crystal, space group, functional, remark, result
triclinic Nb2MoO6, #2, DFT-r2SCAN, -, largest atomic moment 1.08 μB; magnetisation 0.00 T; lead of parallel spins over the best other order -93 meV per magnetic atom
Ni9Sn, Cmmm, DFT-r2SCAN, the magnetic order is undecided, largest atomic moment 0.86 μB; magnetisation 0.53 T; size of the spin polarisation at Fermi level 69 %; lead of parallel spins over the best other order 0.0 meV per magnetic atom